When neutral antisite manganese on the aluminum sublattice (Mn_{Al}) in rhombohedral Al₂Mn₂V₃ (R-3m) (calculated in a cell of 28 atoms) is calculated with r2SCAN meta-GGA (remark: doubtful), the maximum host-atom displacement is 0.072 Å.
We ran r2SCAN meta-GGA on neutral helium in an interstitial position (Heᵢ) in tetragonal PtPdGe (P4/nmm) (calculated in a cell of 24 atoms) and found that its maximum host-atom displacement is 0.408 Å.